r²SCAN gives a Ga atom (bonded to 5 O; 3.13 Å from the defect) at an O vacancy holding one H (charge +1; as H on metal; the missing O was bonded to 3 Ga; nearest metals Ga at 1.9 Å, Ga at 2.0 Å, Ga at 2.3 Å, Ga at 3.4 Å and Ga at 3.4 Å) in gallium zinc oxide (amorphous, 5 Ga per 1 Zn) (remark: such values missed their lab check; a learned potential made the glass; the sign means little, as η is near 1) a C_Q(⁷¹Ga) of 6.1 MHz and an EFG asymmetry parameter η of 0.97.
r²SCAN gives a Ga atom (bonded to 4 O; 2.70 Å from the defect) at interstitial H (charge +1; as a hydroxyl; nearest metals Ga at 2.4 Å, In at 2.6 Å, Ga at 2.7 Å, Ga at 2.9 Å and Ga at 3.0 Å) in indium gallium oxide (amorphous, 1 In per 5 Ga) (remark: such values missed their lab check; a learned potential made the glass) a C_Q(⁷¹Ga) of 14.2 MHz and an EFG asymmetry parameter η of 0.74.
r²SCAN gives a Ga atom (bonded to 4 O; 3.62 Å from the defect) at an O vacancy (charge 0; the missing O was bonded to 3 Ga; nearest metals Ga at 1.4 Å, Ga at 1.7 Å, Ga at 2.3 Å, Ga at 3.0 Å and Ga at 3.6 Å) in a-Ga2O3 (remark: such values missed their lab check; a learned potential made the glass) a C_Q(⁷¹Ga) of -20.8 MHz and an EFG asymmetry parameter η of 0.76.
r2SCAN with semicore states predicts that a Ga atom (bonded to 5 O at 1.88 to 2.08 Å) in amorphous In-Ga-Zn oxide (In:Ga:Zn = 1:4:1) (defect-free, quenched sample 3) (remark: such values missed their lab check; a learned potential made the glass) has a C_Q(⁷¹Ga) of 13.7 MHz.
HSE06 on r2SCAN geometries predicts that a Ga atom (bonded to 5 O; 3.52 Å from the defect) at interstitial H (charge +1; as a hydroxyl; nearest metals Ga at 2.3 Å, In at 2.6 Å, In at 2.6 Å, Ga at 2.7 Å and Ga at 2.7 Å) in indium gallium oxide (amorphous, 1 In per 2 Ga) (remark: such values missed their lab check; a learned potential made the glass) has a C_Q(⁷¹Ga) of 14.5 MHz.